Compound; Symmetry; Case; Functional; Remark; Result
R-3 MgTiO3(01-12) on R-3c Ga2O3(01-12), fit 2; -; -; r²SCAN+rVV10; -; "W_sep 3.20 J/m²; shortest interatomic distance across the interface 1.89 angstrom; interface dipole Δ -0.774 eV"
orthorhombic Co2Si (100) on cubic MgS (100), coincidence cell 2; -; -; r²SCAN+rVV10; -; "shortest interatomic distance across the interface 2.22 angstrom; interface dipole Δ 0.628 eV"
I4/mmm Pt2Si(112) on F-43m AlAs(110); -; -; r²SCAN+rVV10 with HSE06 band edges; this method failed a lab check: a barrier's change between two metals on one substrate; "barrier height Φ_Bn 0.938 eV; barrier height Φ_Bp 1.04 eV"
stack of two VC4O4F(H2O)2 monolayers; -; -; r²SCAN+rVV10; this method failed a lab check: normal stiffness; interlayer normal stiffness 115 GPa/nm
Fm-3m NaBr(100) on P4/nmm LaCuOSe(102); -; -; r²SCAN+rVV10 with HSE06 band edges; -; "E_v(NaBr) - E_v(LaCuOSe) -2.87 eV; E_c(NaBr) - E_c(LaCuOSe) -0.153 eV"
trigonal SnS2 (0001) on rhombohedral NaInS2 (10-11); -; -; r²SCAN+rVV10; -; "W_sep 0.242 J/m²; shortest interatomic distance across the interface 2.74 angstrom; interface dipole Δ 0.424 eV"
F-43m CdTe(111)A on P63/m LaBr3(10-10), fit 2; -; -; r²SCAN+rVV10; -; shortest interatomic distance across the interface 3.03 angstrom
KTaO3/BiGa0.25Sc0.75O3 heterostructure on a (001) SrTiO3 substrate; -; -; a dielectric-dependent hybrid with spin–orbit coupling; -; "E_v(KTaO3) - E_v(BiGa0.25Sc0.75O3) -1.14 eV; calculated band gap E_g of KTaO3 3.85 eV; calculated band gap E_g of BiGa0.25Sc0.75O3 3.51 eV"
P42/nmc ZrO2(001) on I-42m Cu2CdSnS4(001); -; -; r²SCAN+rVV10 with HSE06 band edges; -; "E_v(ZrO2) - E_v(Cu2CdSnS4) -3.73 eV; E_c(ZrO2) - E_c(Cu2CdSnS4) 0.897 eV"
rock-salt LaBi (100) on rhombohedral CdCl2 (0001); -; -; r²SCAN+rVV10 with HSE06 band edges; this method failed a lab check: a barrier's change between two metals on one substrate; "barrier height Φ_Bn 0.0796 eV; barrier height Φ_Bp 4.78 eV"
cubic LaS (100) on tetragonal TiAlN2 (001) [rock salt (100)]; -; -; r²SCAN+rVV10; -; "W_sep 1.27 J/m²; shortest interatomic distance across the interface 2.81 angstrom; contact potential difference 0.440 eV"
PbHg3CdZn4Sn3O16; P1; carriers: electrons; HSE06 with spin-orbit coupling where it matters, at 300 K; -; HSE06 electron DOS mass 0.20 m_e
orthorhombic YF3 (010) grown on cubic BaF2 (110); -; -; r²SCAN+rVV10 with HSE06 band edges; -; "E_v(YF3) - E_v(BaF2) 0.0500 eV; E_c(YF3) - E_c(BaF2) 1.53 eV"
fcc Au (110) on orthorhombic PbBr2 (001); -; -; r²SCAN+rVV10; -; "shortest interatomic distance across the interface 2.73 angstrom; interface dipole Δ 0.340 eV"
rutile RuO2 (100) on A15 Nb3Au (100), coincidence cell 2; -; -; r²SCAN+rVV10; -; "W_sep 5.40 J/m²; shortest interatomic distance across the interface 1.98 angstrom; contact potential difference 1.92 eV"
Ni2Ge on In2AsP(110); -; -; r²SCAN with HSE06 band edges; "this method failed a lab check: a barrier's change between two contacts on one III–V crystal; this method failed a lab check: a barrier's change between two nitrides or other such compounds on Si or Ge"; "barrier height Φ_Bn -0.0148 eV; barrier height Φ_Bp 0.766 eV"